{"compound": "Si–O scission by HF2⁻(aq) at the SiF2-O linkage of the ring cluster SiF2O(SiH2O)2 representing strained SiO2", "system": "3 additional explicit H₂O, etchant at 1 mol L⁻¹, associative reaction path", "method": "B3LYP-D4/C-PCM", "remark": "this method missed its lab check", "free energy difference at 25 °C between the two points that fix the ωB97M-V barrier (upper minus lower) [kJ/mol]": 31.3}
{"compound": "bare (100) face of TiN", "system": "MoF6 adsorbed on a full inhibitor layer of aniline (bound by aniline → C6H6N* + ½ H2; 4.5 per nm²), less one molecule per cell,, simulation cell cross-section 1.78 nm²", "method": "transition-state theory on rev-vdW-DF2//r2SCAN+rVV10", "remark": "not checked against measurements; it binds more strongly between the inhibitors; the adsorbed precursor is ionized, so this holds only at about one per cell; with estimated vibrations", "Arrhenius parameter Ea of molecular desorption at 400 °C [eV]": 0.95, "common logarithm of k_des in s⁻¹ for the molecularly adsorbed species leaving intact at 250 °C": 6.2, "common logarithm of k_des in s⁻¹ for the molecularly adsorbed species leaving intact at 400 °C": 8.2, "common logarithm of k_des in s⁻¹ for the molecularly adsorbed species leaving intact at 550 °C": 9.5}
{"compound": "unsupported 6-cation-layer (100) slab cleaved from ferroelectric o-HfO2 (Pca21)", "system": "2 Al_Hf (top cation layer) + 1 V_O per 1×2 cell, cell area 51 Å², clean slab, polar axis ∥ [001]", "method": "one-shot HSE06 on r2SCAN+rVV10 orbitals and geometries", "remark": "the same calculation in r2SCAN+rVV10 missed its lab check; the doped film is only metastable; the doped film is only metastable with the dopants in the middle", "segregation energy relative to the film center (negative = favorable) [eV per Al]": -1.078}
{"compound": "low-density amorphous InGaZnO4 (4.75 g/cm³)", "system": "Zn atom (bonded to 3 O; to 4 O without the defect; 2.56 Å from the defect) at an O vacancy (charge 0; the missing O was bonded to 1 In and 2 Zn; nearest metals In at 2.0 Å, Zn at 2.2 Å, Zn at 2.6 Å, Ga at 3.1 Å and Ga at 3.3 Å)", "method": "r2SCAN", "remark": "not checked against measurements; a learned potential made the glass; includes a lasting rearrangement of the glass; with the core hole its sign may differ", "initial-state contribution to the Zn 1s binding energy shift from the average over Zn atoms in the defect-free film [eV]": 0.75, "defect-induced initial-state shift in the Zn 1s binding energy of the same atom [eV]": 0.88}
{"compound": "gas-phase dissociative ionization e⁻ + HiPr-fmd → iPr-fmd⁺ (rearranged) + H + 2 e⁻", "system": "parent molecule: N,N'-diisopropylformamidine", "method": "B2GP-PLYP-D3(BJ)//ωB97X-D3(BJ)", "remark": "this method's mean absolute error is over its lab check's limit", "thermodynamic threshold (T = 0 K) [eV]": 9.61}
{"compound": "rearranged form of amorphous SiO2 with F", "system": "recoil ejection of O from the surface, primary knock-on atom O, 0.80 Å deeper than the outermost atom, 2 O–Si bonds to the slab, directed along the normal toward vacuum, 1.45 nm² cell, 0 K", "method": "r2SCAN", "remark": "a learned potential made the glass", "mean length of its O-Si bonds to the surface (before the kick) [Å]": 1.61, "QTAIM charge of the kicked O atom prior to the kick [e]": -1.61, "pre-recoil average Bader net charge of the silicon atoms bonded to it [e]": 3.25}
{"compound": "gaseous MoOCl(NEtMe)", "system": "name: chloro(ethylmethylamido)oxomolybdenum", "method": "ωB97X-D3(BJ)", "remark": "a ground state's spin is unsure", "stockholder (Hirshfeld) charge on Mo [e]": 0.67, "stockholder (Hirshfeld) charge on O [e]": -0.36, "stockholder (Hirshfeld) charge on Cl [e]": -0.28, "q_Hirshfeld(NEtMe) [e]": -0.03, "net Hirshfeld spin population at the Mo site": 1.79, "net Hirshfeld spin population at the O site": -0.01}
{"compound": "monoclinic HfO2", "space_group": "P21/c", "system": "interstitial Ru, charge +3, spin 1/2, about Ci symmetry", "method": "PBEsol on HSE06 geometries", "summed spin population Σρ(Hf) [electrons]": 0.01, "summed spin population Σρ(O) [electrons]": 0.29, "summed spin population Σρ(Ru) [electrons]": 0.70}
{"compound": "hydroxylated monoclinic ZrO2(-111), with 4.5 bridging OH per nm²", "system": "Hf atom (in C6H18HfN3; bonded to 3 N, and to 2 O of the surface) of the adsorbed product of the step O-H* + Hf(NMe2)4 → O-Hf(NMe2)3* + HNMe2, coverage 0.75 per nm²", "method": "r2SCAN ΔSCF on r2SCAN+rVV10 geometries", "remark": "not checked against measurements; the product may have lower forms; less sure for a transition metal in a compound", "Hf 4f7/2 CLS (reference: Hf bonded to 4 N in gas-phase TDMAHf) [eV]": -0.10, "initial-state part of the Hf 4f7/2 shift (relative to Hf bonded to 4 N in gaseous Hf(NMe2)4) [eV]": 0.81, "final-state (screening) part of the Hf 4f7/2 shift (relative to Hf bonded to 4 N in gaseous Hf(NMe2)4) [eV]": -0.91}
{"compound": "unsupported 8-cation-layer (011) slab cleaved from ferroelectric o-Hf0.5Zr0.5O2 (Pca21)", "system": "polar axis: c, ordering: alternate Hf and Zr planes, adsorbate loading per face: 5 H2O per 37 Å²", "method": "r2SCAN+rVV10", "remark": "not checked against measurements; some molecules are loosely bound and turn easily; sensitive to the arrangement of H; the k-mesh can miss a band edge", "electron affinity E_vac − EC (bulk EC, surface with positive bound polarization charge) [eV]": 0.54, "EA (bulk band edge, negative polar face) [eV]": 3.30}
{"compound": "amorphous In-Ga-Zn oxide (In:Ga:Zn = 3:1:2)", "system": "O atom (bonded to 1 In, 1 Ga and 2 Zn; 3.51 Å from the defect) at interstitial H (charge +1; as a hydroxyl; nearest metals Zn at 2.3 Å, Zn at 2.4 Å, In at 2.6 Å, In at 2.6 Å and In at 2.8 Å)", "method": "r2SCAN", "remark": "such values missed their lab check; a learned potential made the glass", "nuclear quadrupole coupling constant C_Q of ¹⁷O [MHz]": -2.41, "η (EFG)": 0.53}
{"compound": "a-C:H with 36 at.% H (modeled as C96H54)", "system": "one Kr atom", "method": "transition-state theory on r2SCAN on r2SCAN+rVV10 geometries", "remark": "not checked against measurements; the glass is a bond-switching model; uncertain by an order of magnitude or more; a real film may be far more permeable", "5-cell median of log₁₀ permeability at 25 °C in the dilute limit, with permeability in mol·m/(m²·s·Pa)": -68.0, "5-cell median of log₁₀ permeability at 200 °C in the dilute limit, with permeability in mol·m/(m²·s·Pa)": -48.1, "5-cell median of log₁₀ permeability at 400 °C in the dilute limit, with permeability in mol·m/(m²·s·Pa)": -38.0}
{"compound": "CH(ads) → C(ads) + H(ads) on RhAl(110) with Al/Rh termination", "method": "r2SCAN+rVV10//rev-vdW-DF2", "remark": "the same calculation in rev-vdW-DF2 missed its lab check", "activation energy from the adsorbed reactant [eV]": 1.48}
{"compound": "cubic AlAs", "system": "complex formed by interstitial H and a Si-for-Al substitution, energetically preferred configuration in each charge state", "method": "HSE06", "remark": "the pair may not be bound; not checked against measurements", "lowest eigenvalue of the elastic dipole tensor in charge state +2, with the Fermi level at the VBM (positive for lattice expansion) [eV]": 2.1, "elastic dipole P_mid (intermediate eigenvalue, positive for outward expansion of the crystal), charge +2, EF = VBM [eV]": 2.2, "most positive principal value of the elastic dipole tensor for charge state +2, Fermi level pinned at the VBM (positive for an expansive defect) [eV]": 5.8}
{"compound": "beryllium–tantalum neutral-atom pair in isolation", "system": "lowest electronic state found, relative to the separated-atom limit", "method": "scalar-relativistic CCSD(T)", "remark": "not checked against measurements", "interaction energy at a separation of 0.45 Å [eV]": 640.3, "interaction energy at a separation of 0.5 Å [eV]": 467.0, "interaction energy at a separation of 0.6 Å [eV]": 263.8}
{"compound": "Si3Ge:P (host space group P-4m2, [P] = 3.8×10²⁰ cm⁻³, 3.12% of Ge sites)", "system": "ordered alloy, periodically repeated neutral dopants, lattice constants fixed at the undoped r2SCAN values, no SOC", "method": "LAK on r2SCAN geometries", "remark": "the same calculation in HSE06 missed its lab check; the sampled k-points may miss some valleys", "EF − EV [eV]": 1.149, "electron effective mass from the plasma frequency [m_e]": 0.450, "ωp (unscreened) [eV]": 1.08}
{"compound": "Mo(CO)2 on Mo(110) with 11.4 preadsorbed O atoms per nm²", "system": "cell cross-section 1.75 nm^2", "method": "optB88-vdW//rev-vdW-DF2", "remark": "the same calculation in rev-vdW-DF2 missed its lab check on clean surfaces; the layer has a lower arrangement that the search missed; the clean surface's cell may differ in width", "adsorption energy difference from the bare surface (positive if weaker) [eV]": 1.80}
{"compound": "C49 TiSi2", "space_group": "Cmcm", "method": "r2SCAN + spin-orbit coupling", "remark": "not checked against measurements", "ballistic conductance per unit area across the (001) plane [×10¹⁵ S/m²]": 0.374, "ballistic conductance per unit area across the (100) plane [×10¹⁵ S/m²]": 0.362, "ballistic conductance per unit area across the (010) plane [×10¹⁵ S/m²]": 0.218, "ballistic conductance per unit area across the (110) plane [×10¹⁵ S/m²]": 0.356, "ballistic conductance per unit area across the (101) plane [×10¹⁵ S/m²]": 0.378, "ballistic conductance per unit area across the (011) plane [×10¹⁵ S/m²]": 0.368}
{"compound": "aqueous oxidation of the Ge-Si bond of GeH-Si at a corner of a ten-atom cage cut from silicon and capped with H, as on a (111) face, with Si elsewhere (a cluster model of SiGe) by HO2⁻", "system": "3 more waters included explicitly, 1 mol dm⁻³ etchant, oxidation proceeds stepwise", "method": "PBE0-D3(BJ)/SMD//B3LYP-D4", "remark": "this method missed its lab check; ωB97M-V's barriers for Ge and SiGe are far above those from measured etch rates", "maximum Gibbs energy rise from the reactants or any minimum to a later transition state at 25 °C [kJ/mol]": 45.5, "per-bond log10 TST rate (rate in s⁻¹) for 1 M etchant at T = 25 °C": 4.8}
{"compound": "the fcc Al(111) / Si-terminated fluorite CoSi2(111) junction", "system": "listed from the bottom up, matched at 7:4 surface cells, strained by up to 0.3%, each crystal's close-packed rows turned from the last one's by 19°", "method": "PBEsol", "remark": "the same calculation in r2SCAN missed its lab check; an idealized interface", "work of adhesion between the lower Al and the upper CoSi2 [J/m²]": 1.99}
{"compound": "a-In–Ga–Zn–O with cation ratio In:Ga:Zn = 1:3:2", "system": "O atom (bonded to 3 Ga; 2.95 Å from the defect) at an O vacancy (charge 0; the missing O was bonded to 1 Ga and 3 Zn; nearest metals Zn at 1.4 Å, Ga at 1.6 Å, Zn at 2.0 Å, Zn at 2.0 Å and Ga at 3.1 Å)", "method": "r2SCAN", "remark": "such values missed their lab check; a learned potential made the glass", "nuclear quadrupole coupling constant C_Q of ¹⁷O [MHz]": 4.47, "η (EFG)": 0.40}
{"compound": "wurtzite-type AlN with magnesium substituted on 16.7% and zirconium on 16.7% of the cation sites", "system": "0 GPa, Al32Mg8Zr8N48 quasirandom supercell, single configuration", "method": "r2SCAN", "ε⊥(0) relative to c at fixed strain": 9.47, "static dielectric tensor component ε33 at fixed strain": 12.78}
{"compound": "TiAl3", "space_group": "I4/mmm", "system": "H at a vacancy trap on the Al sublattice, most favorable of the nonequivalent Al sites, H surrounded by 2 Ti and 2 Al atoms", "method": "r2SCAN", "remark": "not checked against measurements", "binding energy of interstitial hydrogen to the vacancy excluding ZPE (positive for attraction) [eV]": 0.51, "vacancy trapping energy of interstitial hydrogen with zero-point correction (positive when trapping is favorable) [eV]": 0.54}
{"compound": "a-In–Ga–Zn–O with cation ratio In:Ga:Zn = 2:2:1", "system": "O atom (bonded to 1 In, 1 Ga and 1 Zn at 1.85 to 2.05 Å), non-defective cell, melt-quench realization 6", "method": "LAK on r2SCAN geometries", "remark": "such values missed their lab check; a learned potential made the glass", "nuclear quadrupole coupling constant C_Q of ¹⁷O [MHz]": 4.90}